Simulation summary

DFT-LDA gives Al substituting for Mo in Mo2Ga2C in P63/mmc (8.33% Al) a density of states within about 0.4 eV of the Fermi level of 0.429 states/eV per atom.
optB88-vdW predicts that Ag₂SnGeBr₆ in R3, rhombohedral has a theoretical widest gap near the Fermi level of 1.953 eV and a theoretical gap between filled and empty levels of 1.953 eV.